Calculations on Zr (P6_3/mmc) (in shear on (0001) along [1-100], other stresses relaxed) with r2SCAN meta-GGA yield a relative volume change at 1.4% shear strain of 0.0 %, a relative volume change at 3.5% shear strain of -0.1 %, a relative volume change at 7% shear strain of -0.2 %, a relative volume change at 10.5% shear strain of -0.4 %, a relative volume change at 14% shear strain of -0.6 % and a relative volume change at 15.8% shear strain of -0.8 %.

With r2SCAN meta-GGA, we obtain for GaSb (F-43m) (in biaxial tension in (100), equal strains in the plane, free along its normal) a relative volume change at 12% biaxial strain of 10.6 %, a relative volume change at 14% biaxial strain of 10.6 %, a relative volume change at 16% biaxial strain of 9.4 %, a relative volume change at 18% biaxial strain of 7.2 % and a relative volume change at 20% biaxial strain of -0.3 %.

Calculations on Co (Fm-3m) (in shear on (111) along [1-10], other stresses relaxed) with DFT (PBEsol) yield a relative volume change at 1.4% shear strain of 0.0 %, a relative volume change at 3.5% shear strain of 0.1 %, a relative volume change at 7% shear strain of 0.2 %, a relative volume change at 10.5% shear strain of 0.4 %, a relative volume change at 12.2% shear strain of 0.5 % and a relative volume change at 14% shear strain of 0.7 %.

With r2SCAN meta-GGA, we obtain for NbAl3 (I4/mmm) (D022 structure, in tension along [001], other stresses relaxed) (remark: past the first instability in r2SCAN) a ΔV/V_0 at 17.5% tensile strain of 14.6 %, a ΔV/V_0 at 20% tensile strain of 16.8 %, a ΔV/V_0 at 22.5% tensile strain of 18.9 %, a ΔV/V_0 at 25% tensile strain of 21.2 %, a ΔV/V_0 at 27.5% tensile strain of 23.3 % and a ΔV/V_0 at 30% tensile strain of 25.5 %.

Calculations on HfS2 (P-3m1) (1T polytype, in tension along [2-1-10], other stresses relaxed) with r²SCAN+rVV10 (remark: past the first instability in r2SCAN+rVV10) yield a ΔV/V_0 at 15% tensile strain of 6.7 %, a ΔV/V_0 at 17.5% tensile strain of 6.9 %, a ΔV/V_0 at 20% tensile strain of 6.8 %, a ΔV/V_0 at 22.5% tensile strain of 6.1 %, a ΔV/V_0 at 23.8% tensile strain of 4.9 % and a ΔV/V_0 at 25% tensile strain of 3.2 %.

With r2SCAN meta-GGA, we obtain for AlTi (P4/mmm) (L10 structure, in uniaxial strain normal to (110), lateral lattice held) (remark: past the first instability in r2SCAN) a ΔV/V_0 at 30% tensile strain of 30.0 %, a ΔV/V_0 at 33% tensile strain of 33.0 %, a ΔV/V_0 at 36% tensile strain of 36.0 % and a ΔV/V_0 at 39% tensile strain of 39.0 %.

Calculations on Ni3Si (Pm-3m) (L12 structure, in shear on (111) along [11-2], other stresses relaxed) with r2SCAN meta-GGA (remark: past the first instability in r2SCAN) yield a relative volume change at 21% shear strain of 1.1 %.

With r2SCAN meta-GGA, we obtain for Al3Ni (Pnma) (cementite-type structure, axes c < a < b, in tension along [010], other stresses relaxed) (remark: past the first instability in r2SCAN) a ΔV/V_0 at 12.5% tensile strain of 4.6 %, a ΔV/V_0 at 13.5% tensile strain of 4.6 %, a ΔV/V_0 at 15% tensile strain of 4.3 % and a ΔV/V_0 at 17.5% tensile strain of 2.2 %.

With r2SCAN meta-GGA, we obtain for AsB (F-43m) (under a constant hydrostatic pressure of 4 GPa, in tension along [111], other stresses relaxed, stress and strain counted from the hydrostatic state) a ΔV/V_0 at 15% tensile strain of 13.1 %, a ΔV/V_0 at 17.5% tensile strain of 15.5 % and a ΔV/V_0 at 20% tensile strain of 17.8 %.

Calculations on an ordered alloy with S substituting for 1 of 16 Ru atoms in Ru (P6_3/mmc) (neutral Ru15S cell of symmetry Pm, in tension along [0001], other stresses relaxed) with r2SCAN meta-GGA (remark: the cell distorts with no load, and only one orientation of that was followed) yield a ΔV/V_0 at 10% tensile strain of 5.3 % and a ΔV/V_0 at 12.5% tensile strain of 5.5 %.

Calculations on MoS2 (P6_3/mmc) (2H polytype, in tension along [10-10], other stresses relaxed) with r²SCAN+rVV10 yield a ΔV/V_0 at 15% tensile strain of 8.8 %, a ΔV/V_0 at 17.5% tensile strain of 10.4 %, a ΔV/V_0 at 20% tensile strain of 11.8 %, a ΔV/V_0 at 22.5% tensile strain of 13.2 %, a ΔV/V_0 at 25% tensile strain of 14.9 % and a ΔV/V_0 at 27.5% tensile strain of 16.5 %.